Simulation summary

HSE06 on r²SCAN geometries run on non-crystalline InGaZnO4, O atom (bonded to 3 In and 1 Zn; 3.93 Å from the defect) at interstitial H (charge -1; as H on metal; nearest metals Zn at 1.6 Å, Ga at 1.8 Å, Ga at 2.7 Å, In at 3.1 Å and Ga at 3.3 Å) (remark: such values missed their lab check; a learned potential made the glass; usually not the lowest form at this charge) finished: ¹⁷O QCC (C_Q) = -3.11 MHz